First-principles data

| Compound | Symmetry | Case | Functional | Calculated gap between the highest occupied and lowest unoccupied levels [eV] |
|---|---|---|---|---|
| laitakarite (Bi$_{4}$Se$_{3}$) | - | $\mathrm{Sb_{Bi}}$ (6-fold site), 1/16 substitution | r²SCAN+D3(BJ) | 0.110 |
| monoclinic Ga$_{6}$PAs$_{2}$Sb$_{3}$ | Pm | $\mathrm{V_{Ga}}^{0}$ (site 5 of 6), 24 atoms per supercell | mBJ | 0.000 |